First-principles data

Formula  Symmetry  Case  measured  Method  Result
Pt10Au3Zn9  C2/m  (001) surface  -  RPBE  H adsorption energy (RPBE) -0.20 eV; S adsorption energy (RPBE) -0.38 eV; hydrogen adsorption energy minus sulfur adsorption energy calculated with the RPBE functional 0.19 eV
MgK<sub>2</sub>SiO<sub>4</sub>  Pca2<sub>1</sub>  -  -  HSE06  calculated band gap 5.88 eV
AlFeHf  P-62m  -  -  r²SCAN  volume per atom 15.9 Å³/atom
TlNb8P4Se8  P-6m2  -  -  r²SCAN+rVV10  volume per atom 22.3 Å³/atom
spodumene (AlLiSi<sub>2</sub>O<sub>6</sub>)  -  -  formation enthalpy = -3055 kJ/mol (α-spodumene)  r²SCAN  heat of formation -3.03 eV per atom
ZnCdSeS  Pca2<sub>1</sub>  -  -  r²SCAN+rVV10  magnetic moment 0.00 μ_B/atom
MnFeTiSb<sub>2</sub>P<sub>6</sub>O<sub>24</sub>  P1  -  -  r²SCAN+U  K<sub>0</sub> 67 GPa
Al<sub>3</sub>ZnGeN<sub>5</sub>  Cm  -  -  HSE06  calculated direct band gap 4.34 eV
AcNi5  P6/mmm  -  -  r²SCAN  magnetic moment 0.30 μ_B/atom
Ni<sub>15</sub>Sc<sub>6</sub>Si<sub>7</sub>  R-3m  -  -  r²SCAN  magnetic moment 0.00 μ_B/atom
W<sub>2</sub>GaCuO<sub>8</sub>  P2/c  -  -  a search for surface states (r²SCAN)  calculated total extent of surface states into the band gap 0.00 eV; calculated in-gap extent of occupied surface states above the bulk VBM 0.00 eV; calculated extent of unoccupied surface states into the band gap 0.00 eV
AlGaMg(112) slab  Pnma  -  -  r²SCAN  workfunction 4.08 eV